Calculated properties

Formula & Space group & System & Functional & Remark & Result \\
\hline
AuAlClBr3 & - & sheet & HSE06 & doubtful & electron affinity 3.04 eV \\
LiAgSO4(100) & #82 & 12.7-Å-thick slab & MS0 & - & ionisation energy 6.84 eV \\
Zr3NbSe8 & #166 & 2D sheet, thickness 1 layer & PBEsol+DMFT & - & maximum long-time d-shell magnetic moment in the paramagnetic phase 0.301 Bohr magnetons; highest instantaneous on-site magnetic moment of the d electrons 1.707 Bohr magnetons; quasiparticle mass enhancement 1.136 \\
pyrite-type MgSe2 & - & I on the Se site (I_Se), 1/16 substitution & MACE-MPA-0 (machine-learned potential) & - & substitution energy E_sub 0.55 eV \\
Pd3CuAgSb & #6 & - & PET-OMAD-S (machine-learned potential) & - & ΔE_mix vs. Cmmm Pd3Ag2Sb and Cmmm Pd3Cu2Sb 12.48 meV/atom \\
RhInBi(110) & #216 & 20.5-Å-thick slab & HSE12 & - & DOS within ~0.2 eV of EF 0.345 states/eV per atom \\
CaNiCu4 & #187 & neutral Ni interstitial (Ni_i), 36-atom simulation cell, with respect to the elemental phases & PET-OMat-S (machine-learned potential) & - & formation enthalpy 1.51 eV \\
Gd2Tl & #194 & - & HISS & - & DOS within ~0.2 eV of EF 0.585 states/eV per atom; spin polarization ratio near the Fermi energy 58.03 %; highest spin magnetic moment among all atomic sites 7.604 Bohr magnetons \\